DFT results

According to r²SCAN+rVV10, PaSc3Se8Tl3 (space group R-3m, rhombohedral) has a V/N of 27.9 Å^3/atom.
At the r²SCAN level, C2InNb4Sb (space group P-6m2, hexagonal) shows a V/N of 15.9 Å^3/atom.
At the r²SCAN level, Hf3MnNi12 (space group P4/mmm, tetragonal) shows a V/N of 12.3 Å^3/atom.
According to r²SCAN, Rb2ReF6 (space group P-3m1) has a V/N of 16.5 Å^3/atom.
According to r²SCAN, Ag4CaZn (space group Pmma, orthorhombic) has a V/N of 19.6 Å^3/atom.
According to r²SCAN, AlLa6Mg22 (space group Fm-3m, cubic) has a V/N of 26.4 Å^3/atom.
At the r²SCAN level, Sc2Pd3Al9 (space group C2/c) shows a V/N of 16.2 Å^3/atom.
At the r²SCAN level, V3W3Al (space group P-1) shows a V/N of 14.7 Å^3/atom.